Computed values

We ran r2SCAN ΔSCF on r2SCAN+rVV10 geometries on a C atom (in C7H12HfNO; bonded to 3 H and N; one of 2 alike) of the adsorbed product of the step O-Hf(C5H5)(NMe2)2* + H2O → O-Hf(C5H5)(NMe2)(OH)* + HNMe2 (earlier: HfCp(NMe2)3 binds at O-H and loses NMe2 as HNMe2) on α-cristobalite SiO2(101) slab with single (Q3) silanols at a coverage of 4.9 nm⁻² (0.61 nm⁻² coverage) (remark: not checked against measurements; the product may have lower forms) and found that its C 1s core-level shift (CLS) from the C site with 3 H and one N as bonded neighbors in gas-phase Hf(C5H5)(NMe2)3 is 0.27 eV, its initial-state term of the carbon 1s core-level shift (CLS), taking carbon bonded to 3 H and N in an isolated (C₅H₅)Hf[N(CH₃)₂]₃ molecule as zero is 0.69 eV and its screening part of the carbon 1s core-level shift measured from C with 3 H and one N as bonded neighbours in CpHf(NMe2)3 vapour is -0.42 eV. We ran LAK on r2SCAN geometries on an In atom (bonded to 6 O; 3.18 Å from the defect) at interstitial H (charge +1; as a hydroxyl; nearest metals Zn at 2.4 Å, In at 2.6 Å, Ga at 2.6 Å, In at 2.8 Å and In at 2.9 Å) in amorphous InGaZnO4 quenched at 270 K/ps (remark: such values missed their lab check, which had only other elements; a learned potential made the glass) and found that its C_Q(¹¹⁵In) is 262 MHz.